| crystal | functional | remark | result |
|---|---|---|---|
| addition RuO<sub>4</sub>(g) + GeH<sub>4</sub>(g) → RuO<sub>2</sub>(GeH<sub>3</sub>O)(OH)(g) | ωB97X-D3(BJ) | - | charge on the ruthenium centre in the product by Hirshfeld partitioning 0.88 e; charge on the germanium centre in the product by Hirshfeld partitioning 0.38 e |
| the gas-phase oxidative addition RuCl4 + HI → RuHCl4I | ωB97X-V | spin-contaminated; a species has a lower, rearranged form | charge on the ruthenium centre in the product by Hirshfeld partitioning 0.48 e |